Simulation summary

Calculations on Ba2Pd3CuSn4 (P-4m2) with DFT (r2SCAN) yield a mean Bader basin volume (Ba) of 26.2 Å³, a mean Bader basin volume (Pd) of 24.1 Å³, a mean Bader basin volume (Cu) of 18.3 Å³ and a mean Bader basin volume (Sn) of 25.0 Å³. Calculations on Ni$_5$Sn$_3$ (No. 15) with DFT (r2SCAN) yield a mean Bader basin volume (Ni) of 12.4 Å³ and a mean Bader basin volume (Sn) of 17.4 Å³. Calculations on CuNi2Ge4O12 (P-1) with r2SCAN+U yield a mean Bader basin volume (Cu) of 10.0 Å³, a mean Bader basin volume (Ni) of 8.0 Å³, a mean Bader basin volume (Ge) of 7.7 Å³ and a mean Bader basin volume (O) of 13.1 Å³. With DFT (r2SCAN), we obtain for VWCo$_6$ (No. 187) a mean Bader basin volume (V) of 9.0 Å³, a mean Bader basin volume (W) of 13.2 Å³ and a mean Bader basin volume (Co) of 11.0 Å³. Calculations on CePt2In (P63/mmc) with DFT (r2SCAN) yield a mean Bader basin volume (Ce) of 19.5 Å³, a mean Bader basin volume (Pt) of 23.5 Å³ and a mean Bader basin volume (In) of 18.5 Å³. With DFT (r2SCAN), we obtain for Sr$_2$CaAl$_2$Ge$_2$ (No. 71) a mean Bader basin volume (Sr) of 21.8 Å³, a mean Bader basin volume (Ca) of 16.3 Å³, a mean Bader basin volume (Al) of 19.3 Å³ and a mean Bader basin volume (Ge) of 43.9 Å³. With r2SCAN+U, we obtain for monoclinic Br6K2PuRb (P21/c, no. 14) a mean Bader basin volume (Rb) of 29.2 Å³, a mean Bader basin volume (K) of 23.4 Å³, a mean Bader basin volume (Pu) of 21.5 Å³ and a mean Bader basin volume (Br) of 45.5 Å³. With DFT (r2SCAN), we obtain for MgNi4P2 (P42/mnm) a mean Bader basin volume (Mg) of 5.5 Å³, a mean Bader basin volume (Ni) of 11.6 Å³ and a mean Bader basin volume (P) of 16.2 Å³. With r2SCAN+rVV10, we obtain for Ba3P2S8 (P21/c) a mean Bader basin volume (Ba) of 26.5 Å³, a mean Bader basin volume (P) of 9.8 Å³ and a mean Bader basin volume (S) of 29.3 Å³. With r2SCAN+rVV10, we obtain for CsLiUS3 (Cmcm) a mean Bader basin volume (Cs) of 37.1 Å³, a mean Bader basin volume (Li) of 3.4 Å³, a mean Bader basin volume (U) of 19.9 Å³ and a mean Bader basin volume (S) of 33.7 Å³. Calculations on YAgTe2 (Amm2) with r2SCAN+rVV10 yield a mean Bader basin volume (Ag) of 21.5 Å³, a mean Bader basin volume (Y) of 16.6 Å³ and a mean Bader basin volume (Te) of 36.9 Å³. With DFT (r2SCAN), we obtain for KH2PO4 (P21/c) a mean Bader basin volume (K) of 20.4 Å³, a mean Bader basin volume (H) of 1.2 Å³, a mean Bader basin volume (P) of 2.9 Å³ and a mean Bader basin volume (O) of 17.6 Å³.